Calculated properties

crystal  space group  method  result
K2CaP2O7  P21/c, monoclinic  r²SCAN  hole eff. mass (b direction) 3.2 m_e; effective hole mass along a direction 11° from the a axis 3.7 m_e; mh at 11° to the (001) plane normal 12 m_e
Na2CuHgCl6  P1, triclinic  r2SCAN+rVV10  effective mass of holes at 21° to the b-axis 5.2 m_e; effective hole mass along a direction tilted 17° from the normal to the b–c plane 13 m_e; hole effective mass along a direction 21° from [01−1] 16 m_e
Na5Gd4Si4O16F  I-4, tetragonal  r²SCAN  hole effective mass mh* in the (001) plane 24 m_e; mh* (∥ c) 5.8 m_e
C7H8O3S  P212121, orthorhombic  r2SCAN+rVV10  effective mass of holes in the a direction 2.2 m_e; hole eff. mass (b direction) 11 m_e; mh* (∥ c) 40 m_e
BaAgMgCl6  C2  r2SCAN+rVV10  hole eff. mass (b direction) 2.0 m_e; effective hole mass along a direction 3° from the a axis 14 m_e
Na4BeAlSi4O12Cl  I-4  r²SCAN  hole effective mass mh* in the (001) plane 21 m_e; mh* (∥ c) 21 m_e
MgCrO4·5H2O  P-1, triclinic  r2SCAN+rVV10  effective hole mass along a direction 10° from the a axis 16 m_e; hole effective mass along a direction 25° from [011] 26 m_e; hole effective mass along a direction 15° from [01−1] 47 m_e
Rb2HfI2Cl4  I4/mmm, tetragonal  r2SCAN+rVV10  hole effective mass mh* in the (001) plane 2.5 m_e; mh* (∥ c) 0.89 m_e